DFT results

Q: What does r2SCAN+rVV10 give for the band of the rock of CH3 bonded to N (mixed with the antisymmetric N-C stretch of CH3 bonded to N; the 3rd highest in wavenumber of 3 such; 2 modes per cell) at the reacting site after the step Zr-O-H* + Hf(NMe2)4 → Zr-O-Hf(NMe2)3* + HNMe2 (earlier: ZrCl4 binds at O-H and loses Cl as HCl, then H2O replaces the grafted group's Cl with OH, releasing HCl (three times)) on SiO$_2$(101) (α-cristobalite, 4.9 single silanols/nm²) (in-plane cell area of 1.6 nm²) (remark: such values missed their lab check in r2SCAN+rVV10; the product may have lower forms)?
A: The harmonic wavenumber (intensity-weighted mean) is 1070 cm-1 and the harmonic wavenumber with D in place of H is 827 cm-1.